DFT results

Formula, Space group, System, Method, Remark, "Shortest Ga-N distance (among the unstrained crystal's neighbours, at the highest stress) [Å]", "Longest Ga-N distance (among the unstrained crystal's neighbours, at the highest stress) [Å]"
gallium(III) nitride (GaN), P6₃mc, "B4 structure, fully relaxed (pure) shear in the (112̄0)[0001] system", r²SCAN, past the first instability in r2SCAN, 1.91, 2.11